Calculated properties

Calculations on the reaction Hf(acac)* + 3 Cl* → Hf vacancy + HfCl3(acac)(g) at a top Hf atom (originally bonded to 4 O and 3 Cl) on chlorinated m-HfO<sub>2</sub>(-111), Cl areal density 9.2 × 10¹⁴ cm⁻² (1.31 nm² surface cell) with rev-vdW-DF2//r2SCAN+rVV10 (remark: not checked against measurements; includes the strain of a crowded layer; may include a rearrangement of the surface) yield a ΔE<sub>des</sub> of the etch product of 1.80 eV.

With rev-vdW-DF2//r2SCAN+rVV10, we obtain for the reaction Zr(NH3)* + 4 F* → Zr vacancy + ZrF4(NH3)(g) at a top Zr atom (originally bonded to 6 F) on β-ZrF4(-111) (1.80 nm² cell) (remark: not checked against measurements; a state may be metastable) a ΔE<sub>des</sub> of the etch product of 2.18 eV.

Calculations on the reaction AlH3* → AlH3(g) at the added Al atom (originally bonded to 5 F) on α-AlF3(01-12) with one added AlF3 unit (1.92 nm² cell) with HSE06-D3(BJ)//r2SCAN+rVV10 (remark: not checked against measurements) yield a ΔE<sub>des</sub> of the etch product of 2.27 eV.

With RPBE//r2SCAN+rVV10, we obtain for the reaction Hf(py)* + 4 F* → Hf vacancy + HfF4(py)(g) (py = pyridine) at a top Hf atom (originally bonded to 6 F) on HfF<sub>4</sub> (amorphous) (1.39 nm² surface cell) (remark: not checked against measurements; one site of one small amorphous model) a ΔE<sub>des</sub> of the etch product of 0.77 eV.

Calculations on the reaction Al(acac)2* + F* → Al vacancy + AlF(acac)2(g) at a top Al atom (originally bonded to 2 O and 2 F) on a-Al<sub>2</sub>O<sub>3</sub> with an areal fluorine density of 7.2×10¹⁴ cm⁻² (1.11 nm² surface cell) with rev-vdW-DF2//r2SCAN+rVV10 (remark: not checked against measurements; crowded by its periodic images; one patch of a glass that a learned potential made; the surface is metastable, as it has a lower form) yield a ΔE<sub>des</sub> of the etch product of 2.31 eV.

Calculations on the reaction In* + 3 F* → In vacancy + InF3(g) at a top In atom (originally bonded to 3 O and 3 F) on fluorinated (111) surface of cubic bixbyite In<sub>2</sub>O<sub>3</sub>, 3.4 F atoms/nm² (1.78 nm² surface cell) with ωB97M-V//r2SCAN+rVV10 (remark: not checked against measurements) yield a ΔE<sub>des</sub> of the etch product of 6.68 eV.

Calculations on the reaction Ni(PF3)* + 2 Cl* → Ni vacancy + NiCl2(PF3)(g) at a top Ni atom (originally bonded to 5 Cl) on NiCl2(10-14) (1.44 nm² cell) with HSE06-D3(BJ)//r2SCAN+rVV10 (remark: not checked against measurements; another spin state is close in energy) yield a ΔE<sub>des</sub> of the etch product of 3.38 eV.

With RPBE//r2SCAN+rVV10, we obtain for the reaction Zr(CH3)3* + F* → Zr vacancy + ZrF(CH3)3(g) at a top Zr atom (originally bonded to already come out onto the surface, 6.4 Å from its site, and has 6 F) on F-terminated m-ZrO<sub>2</sub>(-111) (18.0 F nm⁻²) (1.33 nm² cell of a rebuilt version of the surface) (remark: not checked against measurements; the surface has many rebuilt forms, and lower ones may exist; the surface is metastable, as it has a lower form) a ΔE<sub>des</sub> of the etch product of 0.38 eV.

With RPBE//r2SCAN+rVV10, we obtain for the reaction Ga(CH3CN)* + 3 F* → Ga vacancy + GaF3(CH3CN)(g) at a top Ga atom (originally bonded to 3 F and 2 O) on fluorinated β-phase Ga<sub>2</sub>O<sub>3</sub>(010) with 11.6 F per square nanometre (1.37 nm² surface cell) (remark: not checked against measurements; the surface is metastable, as it has a lower form) a ΔE<sub>des</sub> of the etch product of 2.07 eV.

Calculations on the reaction In(NMe2)2* + F* → In vacancy + InF(NMe2)2(g) at a top In atom (originally bonded to 6 F) on InF<sub>3</sub>(01-12) facet (1.17 nm² surface cell) with RPBE//r2SCAN+rVV10 (remark: not checked against measurements) yield a ΔE<sub>des</sub> of the etch product of 2.07 eV.

Calculations on the reaction Mg(HCOO)2* → Mg vacancy + Mg(HCOO)2(g) at a top Mg atom (originally bonded to 5 Cl) on MgCl<sub>2</sub>(10-14) facet (1.56 nm² surface cell) with ωB97M-V//r2SCAN+rVV10 (remark: not checked against measurements) yield a ΔE<sub>des</sub> of the etch product of 3.34 eV.

With RPBE//r2SCAN+rVV10, we obtain for the reaction La(NH3)* + 3 F* → La vacancy + LaF3(NH3)(g) at a top La atom (originally bonded to 9 F) on LaF<sub>3</sub>(0001) facet (1.33 nm² surface cell) (remark: not checked against measurements) a ΔE<sub>des</sub> of the etch product of 2.76 eV.

Calculations on the reaction CoI* + Cl* → Co vacancy + CoClI(g) at a top Co atom (originally bonded to 5 Cl) on CoCl2(10-14) (1.49 nm² cell) with RPBE//r2SCAN+rVV10 (remark: not checked against measurements) yield a ΔE<sub>des</sub> of the etch product of 0.75 eV.